Simulation summary

crystal; space group; system; method; result; experiment
KNaOsCl6; P312; Ag-on-Na substitution (Ag_Na), 1 out of 6; r²SCAN; "lattice parameter a 6.768 Å; c 6.567 Å; mean dopant–neighbour distance over the 6 closest atoms 2.748 Å; per-atom volume change ΔV/V_0 0.155 %"; -
HfNbCN; P3m1; neutral Nb vacancy (next to 3 C and 3 N), 32-atom cell, from the pure elements; MACE-MPA-0 (machine-learned potential); formation energy E_f 3.30 eV; -
alpha-MgAgSb; -; Bi-on-Sb substitution (Bi_Sb), 1 out of 8; r²SCAN; ΔE_sub 0.40 eV; -
V2MoTe6; C2/m; atomically thin sheet, 2-layer-thick film; HSE06+D3(BJ); calculated bandgap energy 0.00 eV; -
Co3Ag2Cu2; R3m; (11-20) facet, t_film = 3.9 Å; GGA-PBEsol; electron work function 4.45 eV; -
Ba2GeAs2; P2_1/c; Sb-on-Ge substitution (Sb_Ge), 1 out of 8; N12; "calculated max. energy gap near E_F 0.280 eV; calculated energy gap between occupied and unoccupied states 0.000 eV"; -
Ga3N2P; Imm2; (100) facet, t_film = 8.5 Å; HSE; E_vac − E_CBM 3.58 eV; -
Ti4IrCo; P4/mmm; -; r²SCAN+rVV10; total magnetic moment per atom 0.09 μB per atom; -
FrNiBr3; P6_3/mmc; neutral Fr self-interstitial (Fr_i), supercell of 30 atoms; r²SCAN+rVV10; "total magnetic moment per cell 11 Bohr magnetons; max. atomic spin moment m_s 1.552 Bohr magnetons"; -
HfNb2WN2; P4mm; -; GGA-PBEsol; DOS within ~0.4 eV of E_F 0.675 states/eV per atom; -
Cu2Te; Cmcm; neutral Cu vacancy defect (Vac_Cu) (11-fold site), supercell of 36 atoms; BEEF-vdW; DOS within ~0.4 eV of E_F 0.417 states/eV per atom; -
NbAl4; Cm; -; WC; DOS within ~0.4 eV of E_F 0.442 states/eV per atom; -
MgHfRhGa; F-43m; Zn-on-Ga substitution (Zn_Ga), 1 out of 8; BEEF-vdW; ΔE_sub 0.25 eV; -
Na2ScSbS4; P2/m; -; HSE; calculated bandgap energy 2.18 eV; -
demicheleite-(Cl) (BiSCl); -; Pb-on-Bi substitution (Pb_Bi), 1 out of 8; HSE06+D3(BJ); "calculated max. energy gap near E_F 2.334 eV; calculated energy gap between occupied and unoccupied states 0.000 eV"; undoped BiSCl (SbSI type, Pnma): band gap 1.89 eV
Ba2YAg3Bi4; P-4m2; -; r²SCAN+SOC; DOS within ~0.4 eV of E_F 0.400 states/eV per atom; -